Q: What does CCSD(T)//ωB97X-D3(BJ) give for the gas-phase dissociative electron attachment e⁻ + AlMe2(dmp) → AlMe(dmp)⁻ + CH3 (dmp: 3-dimethylaminopropyl) (remark: not checked against measurements)?
A: The thermochemical threshold energy at 0 K is 3.37 eV.

Q: What does B2GP-PLYP-D3(BJ)//ωB97X-D3(BJ) give for the gas-phase dissociative ionization e⁻ + NbF5(NCMe) → NbF4(NCMe) + F⁺ + 2 e⁻ (NCMe: acetonitrile) (remark: not checked against measurements)?
A: The thermochemical threshold energy at 0 K is 22.71 eV.

Q: What does PBE0-D3(BJ)//ωB97X-D3(BJ) give for the gas-phase dissociative electron attachment e⁻ + WOCl4(NCMe) → WCl4(NCMe)⁻ (rearranged) + O (NCMe: acetonitrile) (remark: not checked against measurements)?
A: The thermochemical threshold energy at 0 K is 3.35 eV.

Q: What does CCSD(T)//ωB97X-D3(BJ) give for the gas-phase dissociative electron attachment e⁻ + SbH(tBu)2 → Sb(tBu)2⁻ + H (remark: not checked against measurements)?
A: The thermochemical threshold energy at 0 K is 1.61 eV.

Q: What does ωB97M-V//ωB97X-D3(BJ) give for the gas-phase dissociative ionization e⁻ + IrCp(vtms)(CO) → IrCp(CO) + SiMe3(vinyl)⁺ + 2 e⁻ (vtms: vinyltrimethylsilane) (remark: not checked against measurements; a ground state's spin is unsure)?
A: The thermochemical threshold energy at 0 K is 11.79 eV.

Q: What does PBE0-D3(BJ)//ωB97X-D3(BJ) give for the gas-phase dissociative electron attachment e⁻ + Y(NMe2)3 → Y(NMe2)2 + NMe2⁻ (remark: not checked against measurements)?
A: The thermochemical threshold energy at 0 K is 2.94 eV.

Q: What does CCSD(T)//ωB97X-D3(BJ) give for the gas-phase ion-pair formation e⁻ + Mg(EtCp)F → Mg(EtCp)⁺ + F⁻ + e⁻ (remark: not checked against measurements)?
A: The thermochemical threshold energy at 0 K is 9.21 eV.

Task: estimate the r2SCAN-D4//ωB97X-D3(BJ) result for the gas-phase dissociative electron attachment e⁻ + RuH(iPr-amd)(CO)2 → RuH(iPr-amd)(CO)⁻ + CO (iPr-amd: N,N'-diisopropylacetamidinato) (remark: not checked against measurements).
Answer: thermochemical threshold energy at 0 K 1.05 eV

Q: What does ωB97M-V//ωB97X-D3(BJ) give for gas-phase e⁻ + TiCl4(C5H5N) → TiCl4 + [C5H5N]⁺ + 2 e⁻ (py: pyridine) (remark: not checked against measurements)?
A: The thermochemical threshold energy at 0 K is 9.77 eV.

Task: estimate the PBE0-D3(BJ)//ωB97X-D3(BJ) result for the gas-phase dissociative electron attachment e⁻ + Nb(O)HEt2 → Nb(O)HEt + C2H5⁻ (remark: not checked against measurements).
Answer: thermochemical threshold energy at 0 K 3.15 eV

Q: What does B2GP-PLYP-D3(BJ)//ωB97X-D3(BJ) give for the gas-phase ion-pair formation e⁻ + MnCp(CO)(NCMe) → Mn(CO)(NCMe)⁺ (rearranged) + Cp⁻ + e⁻ (NCMe: acetonitrile) (remark: not checked against measurements; a ground state's spin is unsure; spin-contaminated)?
A: The thermochemical threshold energy at 0 K is 6.65 eV.

Q: What does PBE0-D3(BJ)//ωB97X-D3(BJ) give for the gas-phase dissociative electron attachment e⁻ + RhCp(vtms) → RhCp⁻ + SiMe3(vinyl) (vtms: vinyltrimethylsilane) (remark: not checked against measurements)?
A: The thermochemical threshold energy at 0 K is 1.67 eV.